When Zr4Ru (I4/m) is calculated with PET-OMAD-S (machine-learned potential), the bulk modulus B is 103 GPa.
When substitutional Li on the Fe site in tetragonal FeGa₃ (P4₂/mnm) (1 in 8) is calculated with r2SCAN (remark: doubtful), the M_tot per cell is 1 μ_B and the largest atomic spin magnetic moment is 0.989 μ_B.
When the (11-20) surface of Ca4N2BrI (R-3m) (9.3 Å film) is calculated with r2SCAN+rVV10+SOC, the calculated Eg is 1.48 eV.
When the (11-20) surface of Mg2Pb3S3Se2 (R-3m) (6.0 Å film) is calculated with HSE06, the γ_surf is 0.53 J/m^2.
We ran PBEsol on hexagonal Y₂AsSb (P6₃/mmc) (remark: without LO-TO splitting) and found that its ω_max(Γ) is 198 cm^-1.
When rhombohedral CdAlAsSe (R3m) is calculated with r2SCAN, the polycrystalline shear modulus in the Voigt-Reuss-Hill approximation is 28.40 GPa, the polycrystalline Young's modulus (Hill) is 74.12 GPa, the elastic stiffness constant C11 is 103.9 GPa, the elastic stiffness constant C12 is 40.87 GPa, the elastic stiffness constant C13 is 38.89 GPa and the elastic stiffness constant C33 is 126.2 GPa.
We ran HSE06 on Ni7Cu3 (C2/m) and found that its magnetic moment per atom is 0.58 Bohr magnetons per atom. In the lab, Cu0.3Ni0.7 (alloy) shows a saturation moment per atom of 0.17 μB (150 K, 23.4 nm thick film, at 4.5 kOe, polarized neutron reflectometry).
When Te substituting for Se (3-fold site) in Sb8Se3 (C2/m) (1 in 9) is calculated with rVV10, the density of states within about 0.4 eV of the Fermi energy is 0.181 states/eV per atom.